| crystal | symmetry | case | method | remark | E_form [eV/atom] |
|---|---|---|---|---|---|
| Zr8Zn4In3Ga | Immm | - | DFT (PBEsol) | - | -0.35 |
| Fr4K2ICl5 | P-3m1 | - | PET-MAD-S 1.6 (machine-learned potential) | - | -2.08 |
| ordered In0.5Ga0.5Se | C2/m | isolated sheet, 1L nanosheet | r2SCAN+D4 | doubtful: it includes the strain energy of another functional's geometry | -0.61 |
| InGa4AlSb6 | Cm | - | DFT (PBEsol) | - | -0.10 |